First-principles data

PBEsol ΔSCF on r²SCAN+rVV10 geometries run on adsorbate-free Mo (110) facet, surface Mo atom (bonded to 10 Mo, and to 2 C of the adsorbate; level with the adsorbate-free surface's top heavy atom; one of 2 alike) beside intact adsorbed pyrrole, 0.89 nm⁻² coverage (remark: its lab check passed, but had no case like this) finished: Mo 3d5/2 core-electron binding energy (CEBE) from EF on a scale anchored to one measured line = 227.55 eV, Mo 3d5/2 core-level shift with respect to the substrate line = -0.34 eV
HSE06 on r²SCAN geometries run on InGaZnO₄ in the amorphous phase, Ga atom (bonded to 4 O; 3.71 Å from the defect) at an O vacancy holding two H (charge +2; as one H on metal and a hydroxyl; the missing O was bonded to 3 In and 1 Ga; nearest metals In at 2.1 Å, In at 2.2 Å, Ga at 2.3 Å, In at 2.4 Å and Ga at 3.4 Å) (remark: such values missed their lab check; a learned potential made the glass) finished: nuclear quadrupole coupling constant C_Q of ⁷¹Ga = -19.8 MHz
DFT-HSE06 run on diamond cubic silicon, carbon interstitial adjacent to a substitutional platinum dopant, charge -1, spin 1/2, about Cs symmetry, nucleus: Si with 1 C at 1.81 Å and 3 Si at 2.34 to 2.42 Å, 1.81 Å from the atom with the most spin (remark: the isotropic part lacks core polarization) finished: isotropic hyperfine interaction with the ²⁹Si nucleus = 33.9 MHz, A_dip(²⁹Si) (A∥ = A_iso + 2A_dip) = -0.78 MHz
HSE06//r²SCAN+rVV10 run on initially bare bixbyite In2O3(111), after replacing 10.1 O per nm² by S, reaction O(surface) + H2S(g) → S(surface) + H2O(g), 1.78 nm² supercell (remark: not checked against measurements; a rebuilt layer, which a real surface needn't reach) finished: mean reaction energy between zero coverage and this coverage = -0.72 eV, ΔEr averaged over the coverage interval starting at 6.8 nm⁻² and ending at this coverage = -0.32 eV
r²SCAN+rVV10 run on amorphous SiO2 with 4.1 Si-CH3 per nm², etch step (*O)2Si(CH3)2 + H2O(g) → (*O)Si(CH3)2(OH) + *OH (H2O breaking the Si-O back bond), at the Si that starts bonded to O at 1.64, O at 1.65, C at 1.84 and C at 1.85 Å, whose 1.64 Å bond breaks, 1.45 nm² cell (remark: one patch of a glass that a learned potential made; one site of one small amorphous model; charges from the smooth valence density) finished: Σq_Bader (gas-derived atoms, TS) = -0.04 e
DFT-r2SCAN run on polar orthorhombic (Pca21) HfO2, (001) film at +1% biaxial strain, uniform polarization reversal with the polar and spacer layers swapping roles (remark: not checked against measurements) finished: transition-state energy for polarization switching, relative to the initial polar state = 85.0 meV per formula unit, c-axis spontaneous polarization, half the polarization change on switching = 48.4 μC cm⁻²
harmonic transition-state theory on r²SCAN+rVV10//rev-vdW-DF2 run on the reaction W(CO)5* → W(CO)4* + CO* on W(110) (remark: the same calculation in rev-vdW-DF2 missed its lab check on barriers) finished: log₁₀ of the forward rate constant kf (s⁻¹) at 200 °C = 9.7, log₁₀ of the forward rate constant kf (s⁻¹) at 300 °C = 10.2, log₁₀ of the forward rate constant kf (s⁻¹) at 400 °C = 10.6, base-10 logarithm of the per-site reverse rate constant in s⁻¹ at 300 °C and unit coverages = 8.0
transition-state theory on r²SCAN+rVV10 run on amorphous Ta₂O₅ surface bearing 4.7 OH groups per nm², reaction O-H* + MoOF4 → O-MoOF3* + HF, in-plane cell area 1.27 nm², pressure of the gas 10 Pa (remark: this method missed its lab check on sticking probabilities; a lower path may exist; a proton moves first, over the path's highest saddle; includes a surface proton's move; one patch of a glass that a learned potential made; the slab has a lower form; with estimated vibrations) finished: log10 of the net rate per site in s⁻¹ at 150 °C, ignoring competing reactions = 4.3, log10 of the net rate per site in s⁻¹ at 250 °C, ignoring competing reactions = 4.2, log10 of the net rate per site in s⁻¹ at 350 °C, ignoring competing reactions = 4.2, log10 of the net rate per site in s⁻¹ at 450 °C, ignoring competing reactions = 4.2
PBE0-D3(BJ) on r²SCAN+rVV10 geometries run on silicon-rich amorphous SiN:H containing 13 at.% hydrogen (modeled as Si₅₂N₅₆H₁₆), reaction Si-N + H2 → Si-H + H-N of one molecule with one Si-N bond, attack on Si with 2 N and 2 Si neighbours at one 1.79 Å bond chosen for a low-lying transition state, the departing N joined to 3 Si at 112° and 115° to the bond (remark: the glass is a bond-switching model) finished: calculated E_LUMO − E_HOMO at Γ for the starting cell without the molecule = 3.99 eV, calculated reactant-state energy gap of the cell at the Gamma point (molecule alongside) = 4.05 eV
detailed balance with unit sticking on optB88-vdW//rev-vdW-DF2 run on cyclo[CH(CH2CH3)CH2CH2CH2CH2CH2] adsorbed on Ru(10-11) (remark: the same calculation in rev-vdW-DF2 missed its lab check on binding energies) finished: log10 of the thermal desorption rate constant k_des in s⁻¹ at 200 °C = 4.7, log10 of the thermal desorption rate constant k_des in s⁻¹ at 300 °C = 6.8, log10 of the thermal desorption rate constant k_des in s⁻¹ at 400 °C = 8.2
PBEsol on r²SCAN geometries run on interstitial La atom in organosilicate glass (SiCOH) with one methyl per three Si atoms, energetically preferred site of each cell, arithmetic mean over cells (remark: not checked against measurements; the glass is a bond-switching model) finished: (2+/+) charge transition level above the VBM = 1.37 eV, (+/0) charge transition level above the VBM = 4.62 eV
DFT-r2SCAN run on a-In–Ga–Zn–O with cation ratio In:Ga:Zn = 1:2:1, In atom (with a share of the trapped electrons; neighbours O at 2.14, 2.17, 2.23 and 2.61 Å; nearest metal Zn at 2.66 Å; 2.4 Å from the defect) at interstitial H (charge -1; as a hydroxyl; nearest metals Ga at 2.3 Å, In at 2.4 Å, Ga at 2.6 Å, Zn at 2.6 Å and In at 2.6 Å) (remark: such values missed their lab check, which had only other elements; a learned potential made the glass; metals trap two of the electrons, and in HSE06 such forms are almost never as stable as charge +1; includes a lasting rearrangement of the glass) finished: C_Q(¹¹⁵In) = -370 MHz, EFG asymmetry parameter η = 0.36
harmonic transition-state theory on rev-vdW-DF2 run on the reaction ScCp2* + AlH(CH3)2Cl* → ScHCp2* + Al(CH3)2Cl* on Al/Sc-terminated Al3Sc(111) (remark: this method missed its lab check on barriers; the saddle is only one stage's, and another may be higher; DFT didn't follow the whole path) finished: common logarithm of the rate constant of the forward reaction in s⁻¹ per site, at 200 °C and unit coverages = 2.6, common logarithm of the rate constant of the forward reaction in s⁻¹ per site, at 300 °C and unit coverages = 4.2, common logarithm of the rate constant of the forward reaction in s⁻¹ per site, at 400 °C and unit coverages = 5.3, base-10 logarithm of the per-site reverse rate constant in s⁻¹ at 300 °C and unit coverages = 2.6
a mean-field microkinetic model on rev-vdW-DF2 (worse than guessing on published processes) run on thermal ALD of iridium films on Ir(111) from the β-diketonate precursor Ir(acac)(CO)₂ with (CH₃)₂NNH₂ as the second reactant, doses: 10 Pa for 2 s then 100 Pa for 10 s, with 5 s purges, acac: acetylacetonate (remark: this model missed its lab check; the model has no sink for the precursor's carbon, so any that stays limits growth; no growth of Ir, with solid C favoured; that may be false, as this functional puts deposition too far uphill) finished: net Ir growth per cycle at 100 °C = 0.00 atoms/nm²
r²SCAN+rVV10 on rescaled r²SCAN geometries run on iridium monosilicide (Pnma, no. 62), bound H–vacancy pair, with the vacancy on the Ir site,, 1 Ir and 1 Si around the hydrogen atom (remark: not checked against measurements) finished: Eb of interstitial H to the vacancy (no ZPE, Eb > 0 for attraction) = 0.71 eV, Eb(H–vacancy) for interstitial H (positive = bound, incl. r²SCAN ZPE) = 0.66 eV
DFT-HSE06 run on theta-aluminium oxide, vacant aluminum site, charge 0, spin 3/2, on the Al site with 4 O at a mean 1.77 Å, about C2 symmetry, nucleus: Al with 6 O at 1.86 to 2.03 Å, 4.35 Å from the atom with the most spin, mean of 2 alike (remark: the ground state is unsure; the isotropic part lacks core polarization) finished: ²⁷Al Fermi contact coupling A_iso = -3.62 MHz, ²⁷Al anisotropic hyperfine constant b (A∥ = a + 2b) = 0.29 MHz